{"compound": "Mg3Si9B36C", "space_group": "R3m", "method": "HSE06 + SOC", "undoped conductivity over relaxation time (a, 900 K) [×10¹⁸ per Ω m s]": 0.00044, "undoped conductivity over relaxation time (c, 900 K) [×10¹⁸ per Ω m s]": 0.00064}
{"compound": "beta-sodium acid sulfate", "method": "r²SCAN", "isochoric specific heat at 298 K [J/(g K)]": 0.878}